DFT results

According to HSE06, monoclinic As₂Ga₆PSb₃ in No. 5 has a mixing energy relative to Ga₆PAs₅ and Ga₆PSb₅ in the C2 structure of 31.82 meV atom⁻¹.

At the PET-OMat-S (machine-learned potential) level, triclinic As₃Ga₆PSb₂ in No. 1 shows a mixing energy relative to Ga₆PAs₅ and Ga₆PSb₅ in the C2 structure of 13.33 meV atom⁻¹.